the Σ5 (310)[001] symmetric tilt coincidence-site-lattice boundary in CsCl-type RhAl with Cl occupying the Rh site (0.84 nm² per solute atom) was studied in PBEsol (remark: not checked against measurements), where its solute segregation energy to the energetically preferred site from a substitutional site in bulk RhAl (negative if bound) equals -2.25 eV.